Computed values

crystal & space group & system & method & remark & result \\
\hline
SrCu$_{2}$SiS$_{4}$ & I$\bar{4}$2m, No. 121 & (100)-oriented surface, 9.2-Å-thick slab & PBEsol & - & γ$_{surf}$ 0.43 J m⁻² \\
TaNb$_{4}$Si$_{3}$ & I4/mcm, No. 140 & (101)-oriented surface, 9.0-Å-thick slab & HSEsol & doubtful: it includes the strain energy of another functional's geometry & γ$_{surf}$ 2.53 J m⁻² \\
Tl2Sn2S3 & C2/c & neutral Sn-on-Tl antisite, 28-atom cell, from the pure elements & MACE-MPA-0 (machine-learned potential) & - & energy of formation 0.09 eV \\
Y$_{2}$Cu$_{3}$Si & Fmmm, No. 69 & neutral missing Y atom (next to 8 Cu and 4 Si), periodic cell with 36 atoms & HSE06 & - & electronic density of states near the Fermi level (within about 0.4 eV) 0.436 states/eV per atom \\
ordered AlP$_{0.25}$As$_{0.75}$ & Pm, No. 6 & neutral As self-interstitial, periodic cell with 32 atoms & r2SCAN & - & largest atomic shift in the host crystal 1.277 Å \\
LaNbPO & P4/nmm, No. 129 & (100)-oriented surface, 10.0-Å-thick slab & r2SCAN & - & γ$_{surf}$ 1.49 J m⁻² \\
In4Ga3As2Sb5 & P1 & - & r2SCAN-L & - & electronic density of states near the Fermi level (within about 0.4 eV) 0.515 states/eV per atom \\
Zr$_{2}$PdGa & P4/mmm, No. 123 & - & OFR2 & doubtful: it includes the strain energy of another functional's geometry & E$_{form}$ -0.59 eV atom⁻¹ \\
Zn$_{3}$STe$_{2}$ & Imm2, No. 44 & (010)-oriented surface, 12.4-Å-thick slab & WC & - & conduction band minimum below the vacuum level 3.54 eV \\
Cd$_{3}$ZnSTe$_{3}$ & R3m, No. 160 & (11$\bar{2}$0)-oriented surface, 4.4-Å-thick slab & HSE06 & - & calculated band gap 2.90 eV \\
ordered Si$_{0.5}$Ge$_{0.25}$Sn$_{0.25}$ & Fmm2, No. 42 & (010)-oriented surface, film thickness: 14.5 Å, termination: H & r2SCAN & - & E$_{surf}$ with the bulk solid and H$_{2}$ molecules as reference states 0.303 J m⁻² \\
Cs$_{2}$TlVSe$_{4}$ & I$\bar{4}$2m, No. 121 & (001)-oriented surface, 11.5-Å-thick slab & PBEsol & - & valence band maximum below the vacuum level 4.92 eV \\
Hf$_{2}$Ru$_{6}$C & Fm$\bar{3}$m, No. 225 & - & MACE-MPA-0 (machine-learned potential) & - & E$_{form}$ -0.41 eV atom⁻¹ \\
magnesium telluride & R3m, No. 160 & Se incorporated on the Te sublattice (site 1 of 3), sublattice concentration 1/21 & r2SCAN+D3(BJ) & doubtful: it includes the strain energy of another functional's geometry & ΔE$_{sub}$ -0.74 eV \\
Co$_{5}$NiAl$_{6}$ & P2/m, No. 10 & - & MS1 & - & electronic density of states near the Fermi level (within about 0.4 eV) 0.495 states/eV per atom \\
La$_{4}$AgZn$_{2}$Al & C2/m, No. 12 & - & PBEsol & - & average volume per atom 25.8 Å³ per atom \\
Cs$_{2}$GeSe$_{4}$ & P$\bar{1}$, No. 2 & neutral missing Se atom (site 1 of 3), 28-atom simulation cell, with respect to the elemental phases & HSE06 & doubtful: it includes the strain energy of another functional's geometry & energy of formation 1.38 eV \\
Zr3GaO & Cmcm & neutral Ga-on-Zr antisite (15-fold site), 30-atom cell & r2SCAN & - & largest atomic shift in the host crystal 0.285 Å \\
CrSeI & P21/m & sheet, 1 layer & rVV10 & doubtful & hole eff. mass (directional harmonic avg.) 1.399 m_e \\
WZrSe$_{3}$Te & P$\bar{3}$m1, No. 164 & - & LDA & - & electronic density of states near the Fermi level (within about 0.4 eV) 0.266 states/eV per atom \\
copper(II) tungstate & P2$_{1}$/c, No. 14 & (001)-oriented surface, 10.5-Å-thick slab & r2SCAN & not the ground state & conduction band minimum below the vacuum level 5.90 eV \\
BaCoSi & P4/nmm & (100) surface, 5.8 Å film & r2SCAN+rVV10 & doubtful: it includes the strain energy of another functional's geometry & γ$_{surf}$ 1.07 J m⁻² \\
MgCu$_{2}$SiS$_{2}$Se$_{2}$ & C2, No. 5 & P incorporated on the S sublattice, sublattice concentration 1/8 & AM05 & doubtful: it includes the strain energy of another functional's geometry & ΔE$_{sub}$ 1.43 eV \\
CaIrGa$_{3}$ & I4mm, No. 107 & - & r2SCAN+SOC & doubtful: it includes the strain energy of another functional's geometry & E$_{form}$ -0.55 eV atom⁻¹ \\